1. VSnSe4 in P2/m, +2.4% uniaxial strain along [001]: DFT-LDA net spin moment 0.07 Bohr magnetons per atom
2. SrNi5 in P6/mmm, No. 191, on the lattice of LaNi5: r2SCAN+rVV10 net spin moment 0.42 Bohr magnetons per atom
3. MgNiO2 in C2/m: DFT-LDA (remark: not the ground state) net spin moment 0.00 Bohr magnetons per atom
4. copper iron tin sulphide in Fmm2, No. 42, +1.5% uniaxial strain along [100]: PBE0 net spin moment 0.00 Bohr magnetons per atom